First-principles data

Calculations on an O atom (bonded to 1 In, 2 Ga and 1 Zn; 3.94 Å from the defect) at an O vacancy (charge +2; the missing O was bonded to 2 In and 1 Zn; nearest metals In at 2.2 Å, In at 2.4 Å, Zn at 2.6 Å, Zn at 3.7 Å and Zn at 3.7 Å) in low-density non-crystalline InGaZnO4 (mass density 5.53 g/cm³) with LAK on r2SCAN geometries (remark: such values missed their lab check; a learned potential made the glass) yield a quadrupole coupling C_Q of ¹⁷O of 3.79 MHz.